- WMoSi4 (space group C2/m): revPBE (remark: doubtful: it includes the strain energy of another functional's geometry) E$_f$ -0.38 eV per atom
- alpha-cristobalite SiO2 (space group P43212): DFT (PBE) calculated largest energy gap near the Fermi level 6.923 eV, calculated occupied-unoccupied gap 6.923 eV [measured: SiO2 (phase not stated): band gap = 9.0 eV (indirect)]
- CrSiTe$_3$ (space group R$\bar{3}$, #148), two-dimensional (2D) nanosheet, 2-layer-thick film: PBE+D3(BJ) cleavage energy E$_{cl}$ 0.45 J/m^2
- CuPd$_2$Li (space group Fm$\bar{3}$m, #225), (1 1 0) surface, 10.6 Å thick: DFT (PBE) calculated band-gap energy 0.00 eV
- RuNiAl6 (space group P-6m2), neutral Ni-on-Al antisite (next to 7 Al, 1 Ni and 3 Ru), 32-atom cell, from the pure elements: DFT (PBE) (remark: doubtful: it includes the strain energy of another functional's geometry) formation energy -1.13 eV
- Zr$_2$SO$_3$ (space group Pmn2$_1$, #31): SevenNet-l3i5 (machine-learned potential) bulk modulus B$_0$ 160 GPa
- cubic K$_3$Sb, (1 1 0) surface, 17.4 Å thick: LAK (remark: doubtful: it includes the strain energy of another functional's geometry) surface energy per unit area 0.27 J/m^2
- Mo$_3$SeS$_5$ (space group Cm, #8), two-dimensional (2D) nanosheet, 2-layer-thick film: HSE06@PBE (remark: doubtful) electron affinity (EA) 3.57 eV
- Al$_3$GaIn$_2$Sb$_6$ (space group Cm, #8): DFT (PBEsol) E$_f$ -0.09 eV per atom
- ZnMg$_3$O$_4$ (space group R$\bar{3}$m, #166), (11$\bar{2}$0) surface, 4.5 Å thick: HSE06+D3(BJ)-ATM calculated direct gap E$_g$,dir 2.020 eV
- In$_3$Ni$_2$ (space group P$\bar{3}$m1, #164): DFT (PBEsol) cell length a 4.349 Å, c 5.264 Å, density 8.896 g/cc, mean NN distance 2.609 Å, shortest interatomic distance d$_{min}$ 2.607 Å [measured: a = 4.39, c = 5.3 Å (δ', D5_13)]
- NbTaN$_2$ (space group Imm2, #44), $\mathrm{Ti_{Ta}}$ defect, 1 of 9 replaced: DFT (PBEsol) (remark: doubtful: it includes the strain energy of another functional's geometry) substitution energy -0.66 eV